| compound | symmetry | functional | atomic volume [Å³ per atom] |
|---|---|---|---|
| IGZO | R3m | GGA-PBE | 12.1 |
| CuCdSn2O6 | R3 | SevenNet-0 (machine-learned potential) | 12.6 |